{"formula": "Sc3Ag2RhGe3", "sg": "Amm2", "xc": "PBEsol", "energy of formation [eV per atom]": -0.7}
{"formula": "(100) GeRh2 surface", "sg": "Pnma, #62", "case": "8.1 Å thick film", "xc": "r2SCAN+SOC", "density of states within about 0.2 eV of the Fermi level [states/eV per atom]": 0.762}
{"formula": "CSi10Sn", "sg": "Pm, #6", "case": "neutral C vacancy, 48-atom supercell, referenced to the pure elements", "xc": "SCAN+rVV10", "remark": "doubtful: it includes the strain energy of another functional's geometry", "defect formation energy [eV]": -1.0}
{"formula": "MgPSn", "sg": "R-3m, #166", "xc": "MGGAC", "computed smallest direct gap [eV]": 0.751}
{"formula": "BiSbTe3", "sg": "R3m, #160", "case": "2D slab, N = 2 layers", "xc": "r2SCAN+D3(BJ)", "remark": "doubtful", "ionization potential [eV]": 5.1}
{"formula": "(001) MnPd10 surface", "sg": "C2/m, #12", "case": "17.7 Å thick film", "xc": "PBEsol", "surface energy [J/m²]": 2.0}
{"formula": "LiSnS2", "sg": "R-3m", "xc": "TASK", "density of states within about 0.2 eV of the Fermi level [states/eV per atom]": 0.358, "mean Fermi velocity [10⁵ m/s]": 4.580}
{"formula": "Ca5MgS5Te", "sg": "Cm, #8", "xc": "SG4", "remark": "doubtful", "mean electron mass [electron masses]": 0.42}